Computed values

## CoAl (cobalt aluminide) (Pmm2), space group Pmm2 prior to optimization
LDA results
net magnetic moment: 0.33 μB/atom

## Ni8PtFe3 (Pmmm), -3% isotropic strain within the (100) plane
PBEsol results
net magnetic moment: 1.17 μB/atom

## Ni6CoMn (R-3m)
PBEsol results
net magnetic moment: 1.01 μB/atom

## FeAlSr2O6 (P4/mmm)
HSEsol results
net magnetic moment: 0.34 μB/atom

## Al4NiPd2Co (I4mm)
WC results
net magnetic moment: 0.06 μB/atom

## Mn6In2CN (P4/mmm)
PBE results
net magnetic moment: 0.81 μB/atom

## Cr3Te2Se (P-6m2), in the unit cell of V3Te2Se
PBEsol results
net magnetic moment: 1.71 μB/atom

## murdochite-type MnNi6O8
LDA results
remark: not the ground state
net magnetic moment: 0.00 μB/atom